Computed values

With one-shot HSE06 on r2SCAN+rVV10 orbitals and geometries, we obtain for an M-phase (P21/c) HfO2 (-111) film with 5 layers of metal ions and vacuum on both sides (double-sided H2O adsorption, 3 per side per 44 Å² cell) (remark: not checked against measurements; sensitive to the arrangement of H) a change in ionisation energy from the bare film (from the bulk band edge, mean of both faces) of -1.20 eV.
Calculations on a free-standing (101) slab of tetragonal (P42/nmc) Hf0.5Zr0.5O2 with 3 cation layers (Miller indices referred to a 3.6 × 3.6 × 5.2 Å cell, alternating Hf and Zr planes, 4 H2O adsorbed per 45 Å² cell on each surface) with one-shot HSE06 on r2SCAN+rVV10 orbitals and geometries (remark: not checked against measurements; it may have no barrier to the lower form; sensitive to the arrangement of H; only metastable) yield a change in ionisation energy from the bare film (from the bulk band edge, mean of both faces) of -1.81 eV.